DFT results

We ran r2SCAN+rVV10 on tetragonal LaAsTe (P4/nmm, #129) and found that its net magnetization is 0.00 μ_B/atom.

When CeSiO (Cmcm) is calculated with DFT-r2SCAN, the net magnetization is 0.00 μ_B/atom.

When monoclinic arsenic dioxide (AsO₂) (C2/c, #15) is calculated with r2SCAN+rVV10, the net magnetization is 0.00 μ_B/atom.

We ran HSEsol on trigonal SrAl₂C₂ (P3̄m1, #164) and found that its net magnetization is 0.00 μ_B/atom.